Simulation summary

- copper metagermanate in C2/m: rVV10 (remark: not the ground state) arithmetic mean of the Voigt and Reuss shear moduli 37.11 GPa, Hill-averaged Young's modulus 93.67 GPa, highest spin magnetic moment among all atomic sites 0.618 μ_B, VRH Poisson's ratio 0.262
- In4Sc4Y5 in I4/m, (1 0 1) slab, 13.2-Å-thick slab: LDA (remark: doubtful: it includes the strain energy of another functional's geometry) surface energy 1.4 J/m²
- Cd3Hg2Te5 in Cm, Cl substituting for Te (next to 4 Cd), 1 in 15: PET-MAD-S 1.6+D3(BJ) (machine-learned potential) ΔE_sub -0.6 eV
- MnMg2BaSe4 in Cmcm: r²SCAN highest spin magnetic moment among all atomic sites 4.273 μ_B